With G0W0@ωB97X-D3(BJ)//ωB97X-D3(BJ), we obtain for gaseous Zn(O2CH) (name: (formato)zinc) (remark: not checked against measurements) an electron binding energy of occupied level 13, numbered downward from the highest with degenerate levels taken together of 20.4 eV, an electron binding energy of occupied level 14, numbered downward from the highest with degenerate levels taken together of 30.5 eV and an electron binding energy of occupied level 15, numbered downward from the highest with degenerate levels taken together of 33.5 eV.